First-principles data

Calculations on cubic Mg6GeSe2S6 in #225 with HSE yield a volume of 19.4 Å³ per atom. Calculations on cubic Li6Zn13O16 in #218 with r²SCAN yield a volume of 10.9 Å³ per atom. Calculations on tetragonal ZnSb2 in #92 with r²SCAN+rVV10 yield a volume of 30.6 Å³ per atom. With r²SCAN, we obtain for rhombohedral Mo3Re2Tc3 in #155 a volume of 15.0 Å³ per atom. With r²SCAN, we obtain for inverse perovskite Sr3SbN a volume of 27.9 Å³ per atom. With r²SCAN+rVV10, we obtain for BPH6 in Pmn21 a volume of 10.2 Å³ per atom. Calculations on tetragonal SrPtAl4Ge2 in #123 with r²SCAN yield a volume of 19.3 Å³ per atom. Calculations on cubic Hf16N15 in #229 with r²SCAN yield a volume of 11.9 Å³ per atom.